First-principles data

Q: What does PBE+U give for orthorhombic Ba1 Cu1 F4 (Cmc21, orthorhombic)?
A: The calculated E_gap is 0.0 eV.

Q: What does PBE+D3(BJ) give for InB3N4 (Pmm2) (remark: without LO-TO splitting)?
A: The highest Γ-point phonon frequency is 1570 cm^-1.

Q: What does DFT (r2SCAN) give for monoclinic ordered Sc0.75In0.25N (P21/m, monoclinic) (uniaxial strain ε = -1.5% along [100])?
A: The a is 5.473 Å, the lattice parameter b is 3.238 Å, the lattice parameter c is 10.69 Å, the ρ is 5.436 g/cm³, the average nearest-neighbor distance is 2.234 Å and the d_min(In–first shell) is 2.289 Å.

Q: What does DFT (PBEsol) give for monoclinic Cl6 K2 Ti1 (P21/c, monoclinic) (at the lattice parameters of K2SnCl6) (remark: doubtful)?
A: The electron effective mass is 3.07 m_e.

Q: What does AM05 give for hexagonal Cr2 Sb1 Te1 (P-6m2, hexagonal) (under biaxial strain of +1.2% in the (0001) plane)?
A: The magnetization M is 1.5 Bohr magnetons per atom.

Task: estimate the DFT (PBE) result for tetragonal Al10 Nb1 Ti2 W3 (P4mm, tetragonal).
Answer: density of states within about 0.4 eV of the Fermi energy 0.495 states/eV per atom

Q: What does DFT (PBEsol) give for trigonal ordered Cd0.5Zn0.5S0.5Se0.5 (P3m1, trigonal) (+1.5% biaxial (0001) strain at constant perpendicular cell length)?
A: The hole conductivity effective mass (directional harmonic mean) is 0.288 m_e, the strain energy is 3.796 meV/atom and the average in-plane stress (σxx + σyy)/2 (tensile > 0) is 1.917 GPa.

Q: What does SevenNet-l3i5 (machine-learned potential) give for hexagonal Na2 Os1 Se4 (P-62m, hexagonal)?
A: The arithmetic mean of the Voigt and Reuss shear moduli is 9.06 GPa, the E_Hill is 24.59 GPa, the c11 is 43.54 GPa, the c12 is 28.47 GPa, the c13 is 21.33 GPa and the c33 is 33.40 GPa.